DFT results

Compound & Space group & Case & Functional & Result \\
\hline
Ga2Si2O7 & Fd-3m & in the unit cell of In2Si2O7 & DFT-HSE06 & mean nearest-neighbour (NN) spacing 1.871 angstrom; mean bond length between the Ga site and its 2 nearest neighbours 2.038 angstrom \\
Rb2PdF2Br2 & Pmm2 & in the unit cell of Rb2PdF2Cl2 & DFT-r2SCAN & mean nearest-neighbour (NN) spacing 2.371 angstrom; average Br-site bond length (first coordination sphere) 2.379 angstrom \\
AgCd2GaSe4 (silver cadmium gallium selenide) & I-42m & in the unit cell of AgCd2InSe4 & DFT-r2SCAN & mean nearest-neighbour (NN) spacing 2.554 angstrom; mean bond length between the Ga site and its 4 nearest neighbours 2.459 angstrom \\
Sr3Al2As3P & C2 & +2.4% uniaxial strain along [100], other dimensions held & DFT-HSE06 & mean nearest-neighbour (NN) spacing 2.657 angstrom; minimum distance from As to its nearest neighbors 2.475 angstrom; longest As–neighbour distance in the first coordination sphere 2.535 angstrom \\
WV2C2Si & P63/mmc & in the unit cell of WTi2C2Si & DFT-PBEsol & mean nearest-neighbour (NN) spacing 2.178 angstrom; mean bond length between the V site and its 3 nearest neighbours 2.048 angstrom \\
TiAl3-type VPd3 & - & shear strain of +3% between the [100] and [001] directions & DFT-r2SCAN & mean nearest-neighbour (NN) spacing 2.696 angstrom; minimum distance from Pd to its nearest neighbors 2.693 angstrom; longest Pd–neighbour distance in the first coordination sphere 2.785 angstrom \\
Cu3PSe4 & P-43m & under biaxial strain of +1% in the (001) plane, other dimensions fixed & DFT-r2SCAN & mean nearest-neighbour (NN) spacing 2.362 angstrom; minimum distance from Cu to its nearest neighbors 2.402 angstrom; longest Cu–neighbour distance in the first coordination sphere 2.405 angstrom \\
TaSi2C3 & P3m1 & +2% strain along [0001], no Poisson relaxation & DFT-r2SCAN & mean nearest-neighbour (NN) spacing 1.944 angstrom; minimum distance from C to its nearest neighbors 1.916 angstrom; longest C–neighbour distance in the first coordination sphere 2.201 angstrom \\
BaPtO3 & Cmcm & - & DFT-r2SCAN & mean nearest-neighbour (NN) spacing 2.177 angstrom; length of lattice vector a 3.276 angstrom; cell length b 10.82 angstrom; c lattice constant 7.774 angstrom; mean bond length between the Ba site and its 8 nearest neighbours 2.695 angstrom \\
1T-SnS2 & - & +1.6% strain along [11-20], no Poisson relaxation & r2SCAN+D3(BJ) & mean nearest-neighbour (NN) spacing 2.564 angstrom; minimum distance from Sn to its nearest neighbors 2.564 angstrom; longest Sn–neighbour distance in the first coordination sphere 2.584 angstrom \\
ScSnTe & P4/nmm & +1% biaxial strain in the (001) plane, other dimensions held & DFT-PBEsol & mean nearest-neighbour (NN) spacing 2.977 angstrom; minimum distance from Te to its nearest neighbors 3.019 angstrom; longest Te–neighbour distance in the first coordination sphere 3.068 angstrom \\
Cu2CdSiSTe2Se & Cm & +1.2% shear strain between [100] and [010] & DFT-HSE06 & mean nearest-neighbour (NN) spacing 2.373 angstrom; minimum distance from Cd to its nearest neighbors 2.659 angstrom; longest Cd–neighbour distance in the first coordination sphere 2.788 angstrom \\
ZrSi2 (zirconium silicide) & Cmcm & under biaxial strain of -3% in the (001) plane, other dimensions fixed & DFT-r2SCAN & mean nearest-neighbour (NN) spacing 2.537 angstrom; minimum distance from Zr to its nearest neighbors 2.669 angstrom; longest Zr–neighbour distance in the first coordination sphere 2.891 angstrom \\
Al4AuCu & I422 & on the lattice of Mg4AuCu & DFT-r2SCAN & mean nearest-neighbour (NN) spacing 2.759 angstrom; mean bond length between the Al site and its 15 nearest neighbours 3.184 angstrom \\
AlCl2I & C2/m & in the unit cell of GaCl2I & r2SCAN+D3(BJ) & mean nearest-neighbour (NN) spacing 2.227 angstrom; mean bond length between the Al site and its 4 nearest neighbours 2.273 angstrom \\
InGa3P2Sb2 & P-4m2 & on the lattice of InGa3P2As2 & DFT-r2SCAN & mean nearest-neighbour (NN) spacing 2.421 angstrom; mean bond length between the Sb site and its 4 nearest neighbours 2.584 angstrom \\